compound; symmetry; case; functional; workfunction [eV]
ordered Mg₀.₅Cd₀.₅S₀.₅Se₀.₅ (110); P4/mmm; 8.2 Å thick layer; DFT-PBEsol; 4.90
ZrSnSe₄; -; Ga substituting for Sn in a sheet, dopant: Ga, 25%; DFT-PBEsol; 5.95